Simulation summary

- Sn4PdLi (space group I4/mcm, No. 140): r²SCAN, for the best-conducting or the mean polarisation energy of the lowest plasmon for the best-conducting or the mean polarisation 14.03 eV
- Ta2SeS3 (space group P-3m1, No. 164): r²SCAN, for the best-conducting or the mean polarisation (remark: above a zero of ε1 at 2.61 eV that is too damped to count) energy of the lowest plasmon for the best-conducting or the mean polarisation 21.44 eV
- Nb5Ba2O9 (space group P4/mmm, No. 123): r²SCAN, for the best-conducting or the mean polarisation (remark: above a zero of ε1 at 0.90 eV that is too damped to count) energy of the lowest plasmon for the best-conducting or the mean polarisation 13.37 eV
- ZrGeSb (space group Pnma, No. 62): r²SCAN, for the best-conducting or the mean polarisation energy of the lowest plasmon for the best-conducting or the mean polarisation 17.23 eV
- Hf6CoTe2 (space group P-62m), wavelength: 633, thickness: 10: r²SCAN+rVV10, for the best-conducting or the mean polarisation energy of the lowest plasmon for the best-conducting or the mean polarisation 19.14 eV
- AuPtY2 (space group Fm-3m, No. 225), wavelength: 633, thickness: 10: PBEsol, for the best-conducting or the mean polarisation energy of the lowest plasmon for the best-conducting or the mean polarisation 10.72 eV
- Tl2MgCa (space group Fm-3m, No. 225), wavelength: 555, thickness: 10: PBEsol, for the best-conducting or the mean polarisation (remark: above a zero of ε1 at 2.73 eV that is too damped to count) energy of the lowest plasmon for the best-conducting or the mean polarisation 10.55 eV
- CoMgB (space group Pnma, No. 62): r²SCAN, for the best-conducting or the mean polarisation (remark: above a zero of ε1 at 0.32 eV that is too damped to count) energy of the lowest plasmon for the best-conducting or the mean polarisation 19.78 eV
- Cu3Au-type InZr3: r²SCAN, for the best-conducting or the mean polarisation energy of the lowest plasmon for the best-conducting or the mean polarisation 15.82 eV
- BaSr3Pt2 (space group P-3m1): r²SCAN, for the best-conducting or the mean polarisation (remark: above a zero of ε1 at 2.39 eV that is too damped to count) energy of the lowest plasmon for the best-conducting or the mean polarisation 6.22 eV
- IrOBr2 (space group Immm, No. 71): r²SCAN, for the best-conducting or the mean polarisation energy of the lowest plasmon for the best-conducting or the mean polarisation 3.23 eV
- AlPdMg (space group P4/nmm, No. 129): r²SCAN, for the best-conducting or the mean polarisation energy of the lowest plasmon for the best-conducting or the mean polarisation 13.82 eV
- Sn2IrCa (space group Cmcm, No. 63): r²SCAN, for the best-conducting or the mean polarisation energy of the lowest plasmon for the best-conducting or the mean polarisation 15.48 eV
- ScCl (space group R-3m): r²SCAN+rVV10, for the best-conducting or the mean polarisation energy of the lowest plasmon for the best-conducting or the mean polarisation 0.52 eV
- Ba2Li3NaAs3 (space group P-62m, No. 189): r²SCAN+rVV10, for the best-conducting or the mean polarisation energy of the lowest plasmon for the best-conducting or the mean polarisation 1.55 eV
- Li2Hg2Al (space group I4mm), wavelength: 350, thickness: 10: PBEsol, for the best-conducting or the mean polarisation energy of the lowest plasmon for the best-conducting or the mean polarisation 9.81 eV
- AuCs2 (space group Cmcm, No. 63): r²SCAN, for the best-conducting or the mean polarisation (remark: above a zero of ε1 at 1.26 eV that is too damped to count) energy of the lowest plasmon for the best-conducting or the mean polarisation 4.38 eV
- CsCl-type CaPd (space group Pm-3m): r²SCAN, for the best-conducting or the mean polarisation (remark: above a zero of ε1 at 0.77 eV that is too damped to count) energy of the lowest plasmon for the best-conducting or the mean polarisation 9.72 eV
- MgPd2Sn (space group Fm-3m), wavelength: 633, thickness: 10: PBE, for the best-conducting or the mean polarisation energy of the lowest plasmon for the best-conducting or the mean polarisation 2.04 eV
- alpha-Ta5Si3 (space group I4/mcm, No. 140): r²SCAN+rVV10, for the best-conducting or the mean polarisation (remark: above a zero of ε1 at 1.79 eV that is too damped to count) energy of the lowest plasmon for the best-conducting or the mean polarisation 21.50 eV
- Bi2Pt2Li3 (space group I-42d, No. 122): r²SCAN+rVV10, for the best-conducting or the mean polarisation (remark: above a zero of ε1 at 2.52 eV that is too damped to count) energy of the lowest plasmon for the best-conducting or the mean polarisation 13.81 eV
- SrPb2Sn (space group P4/mmm), wavelength: 532, thickness: 10: PBEsol, for the best-conducting or the mean polarisation energy of the lowest plasmon for the best-conducting or the mean polarisation 12.16 eV
- YNiAlSi (space group Cmcm): r²SCAN, for the best-conducting or the mean polarisation energy of the lowest plasmon for the best-conducting or the mean polarisation 15.73 eV
- Sc2OCl2 (space group R-3m, No. 166): r²SCAN+rVV10, for the best-conducting or the mean polarisation energy of the lowest plasmon for the best-conducting or the mean polarisation 0.43 eV